Simulation summary

- triclinic Al$_{2}$B$_{28}$Ca in P1: DFT-r2SCAN number of 3p electrons per aluminum atom in filled states 1.3, normalized first moment of the occupied Al 3p projected density of states about the VBM -7.59 eV, number of 2p electrons per boron atom in filled states 2.4, normalized first moment of the occupied B 2p projected density of states about the VBM -4.82 eV